compound; space group; case; theory; result
trigonal La2Pt6Zn; P-3m1; (0001) surface plane, film thickness 12.1 Å; r2SCAN meta-GGA; density of states within about 0.2 eV of the Fermi level 0.236 states/eV per atom
rhombohedral KNaSn2Cl6; R3; neutral missing Sn atom (3-fold site), pure-element reservoirs, 30-atom supercell; r2SCAN+D3(BJ)-ATM; formation energy 1.27 eV